DFT results

the reaction CHC* + O* → C2* + OH* on Ru(0001); rev-vdW-DF2 (remark: this method missed its lab check); transition-state energy relative to the separately adsorbed reactants: 2.16 eV
O vacancy in the vicinity of the a-InGaZn4O7/a-Al2O3 interface, 1.0 Å into the a-InGaZn4O7 from interface 1; HSE (remark: one site in one model; shallow levels aren't counted; a lower structure may be missing); thermodynamically stable charge state for all Fermi levels in the gap of amorphous InGaZn4O7: 2 e
hydroxylated m-ZrO2(-111) with 4.5 × 10¹⁴ bridging OH/cm², reaction [C4H8O]H* + Ru(EtCp)2 → [C4H8O]Ru(EtCp)* + EtCpH (Ru(EtCp)2 = bis(ethylcyclopentadienyl)ruthenium) at a full inhibitor layer of butanal (bound by butanal + H* → C4H9O*; 3.0 per nm²), less one molecule per cell,, lateral cell area: 1.33 nm²; optB88-vdW//r²SCAN+rVV10 (remark: not checked against measurements); E(adsorbed products) − E(separated reactants): 0.84 eV
the reaction IrO(cod)* → Ir(cod)* + O* on Ir(111), cod: 1,5-cyclooctadiene; harmonic transition-state theory on rev-vdW-DF2 (remark: this method missed its lab check on barriers); log10(kf/s⁻¹) at 200 °C: 12.5; log10(kf/s⁻¹) at 300 °C: 12.6; log10(kf/s⁻¹) at 400 °C: 12.7; log10 of the reverse rate constant in s⁻¹ at 300 °C, per site at unit coverages: 9.7